First-principles data

Crystal, Symmetry, System, Theory, Remark, Isotropic hyperfine coupling constant of ⁶⁷Zn [MHz], ⁶⁷Zn anisotropic hyperfine constant b (A∥ = a + 2b) [MHz]
B4 ZnO, -, "V_O–V_O, charge +1, spin 1/2, about C1 symmetry, nucleus: Zn with 3 O at 1.93 Å, 3.3 Å from the atom with the most spin", DD-PBE0 on HSE06 geometries, this charge is never the stable one; the isotropic part lacks core polarization, 65.4, 5.63
InGaZnO4, P2/m, "Si on Ga's site next to a vacancy of Ga, Ga and Zn ordered in rows, charge -1, spin 1/2, about C1 symmetry, nucleus: Zn with 4 O at 1.97 to 2.00 Å, 2.0 Å from the atom with the most spin", HSE, this charge is never the stable one; the isotropic part lacks core polarization, -15.7, -1.22